We ran DFT-PBEsol on orthorhombic AuCa2N in Cmcm, no. 63 and found that its energy of formation is -0.85 eV/atom.
We ran DFT-HSE06 on monoclinic Cr3HfC2N2 in C2/m, no. 12 and found that its energy of formation is 0.07 eV/atom.
When tetragonal Al3Ag3Co2 in P4/mmm, no. 123 is calculated with DFT-r2SCAN (remark: doubtful), the energy of formation is -0.02 eV/atom.
When orthorhombic RuTe5 in Cmmm, no. 65 is calculated with MACE-MPA-0 (machine-learned potential) (remark: doubtful: it relaxed to a cell whose proportions differ from the given one's by over 8%), the energy of formation is -0.03 eV/atom.
We ran rev-vdW-DF2 on trigonal Pt2Hf2SSe7 in P3m1, no. 156 and found that its energy of formation is -0.92 eV/atom.
When orthorhombic FeBaN3 in Pmc21, no. 26 is calculated with vdW-DF-C09 (remark: doubtful: it includes the strain energy of another functional's geometry), the energy of formation is -0.73 eV/atom.
We ran DFT-PBEsol on Fe2CoB2 in P4/mbm and found that its energy of formation is -0.34 eV/atom.
We ran DFT-r2SCAN on PbGe3C in Imm2 and found that its energy of formation is 0.44 eV/atom.
We ran RPA@PBEsol on Fe4Co3Mn in I4/mmm (remark: doubtful: it includes the strain energy of another functional's geometry) and found that its energy of formation is -0.02 eV/atom.
When tetragonal Fe2NbV3 in P4/mmm, no. 123 is calculated with DFT-r2SCAN (remark: doubtful), the energy of formation is -0.01 eV/atom.
When monoclinic SnZnCu2STe3 in Cm, no. 8 is calculated with MACE-MPA-0 (machine-learned potential), the energy of formation is -0.29 eV/atom.
When Ru4Co5 in I4/mmm is calculated with DFT-HSE06, the energy of formation is 0.08 eV/atom.